{"compound": "B7N4P3", "space_group": "Cm", "method": "HISS", "remark": "doubtful: the k-points may have missed a band edge, or a crossing of bands", "computed bandgap [eV]": 1.64}
{"compound": "CoCu₄Al₅", "space_group": "C2/m", "system": "(100)-oriented surface, 10.0 Å slab", "method": "DFT (r2SCAN)", "computed bandgap [eV]": 0.00}
{"compound": "Fe₃Pt₂", "system": "(001)-cut slab, film thickness ~9 Å, {100}-oriented with respect to the parent cubic axes, Co in place of the outermost Fe", "method": "MVS", "computed bandgap [eV]": 0.00}
{"compound": "ScRhAs", "space_group": "P6̄2m", "system": "(101̄0)-oriented surface, 22.7 Å slab", "method": "hybrid DFT (HSE06)", "computed bandgap [eV]": 0.00}
{"compound": "YRuSi", "space_group": "P4/nmm", "system": "(100)-oriented surface, 14.6 Å slab", "method": "HISS", "computed bandgap [eV]": 0.00}
{"compound": "InGa₄P₄Sb", "space_group": "Imm2", "system": "(100)-oriented surface, 7.9 Å slab", "method": "hybrid DFT (HSE06)", "computed bandgap [eV]": 1.80}
{"compound": "LaZn₂As₂", "space_group": "P3̄m1", "method": "HSEsol", "computed bandgap [eV]": 0.00}
{"compound": "Zr₃Te", "space_group": "P4/mmm", "method": "HISS", "computed bandgap [eV]": 0.00}
{"compound": "Ba₂Pd₆SiAs", "space_group": "R3̄m", "system": "(112̄0)-oriented surface, 10.0 Å slab", "method": "hybrid DFT (HSE06)", "computed bandgap [eV]": 0.00}
{"compound": "CoAl₁₂", "space_group": "Im3̄", "system": "(001)-oriented surface, 11.1 Å slab", "method": "optPBE-vdW", "computed bandgap [eV]": 0.00}
{"compound": "Sc3Te2Se2", "space_group": "C2/m", "method": "OFR2", "computed bandgap [eV]": 0.00}
{"compound": "NbPt2Al5", "space_group": "Fmmm", "method": "hybrid DFT (HSE06)", "computed bandgap [eV]": 0.00}
{"compound": "Pd3AgCu2Au2In4", "space_group": "P3m1", "method": "TASK", "computed bandgap [eV]": 0.00}
{"compound": "Y₅Bi₄Se", "space_group": "I4/m", "system": "(110)-oriented surface, 13.7 Å slab", "method": "DFT (LDA)", "computed bandgap [eV]": 0.00}
{"compound": "BeZn₄S₅", "space_group": "I4̄m2", "system": "(100)-oriented surface, 3.7 Å slab", "method": "DFT (PBEsol)", "computed bandgap [eV]": 2.94}
{"compound": "Zr₅Se₄", "space_group": "I4/m", "system": "(110)-oriented surface, 14.6 Å slab", "method": "hybrid DFT (HSE06)", "computed bandgap [eV]": 0.00}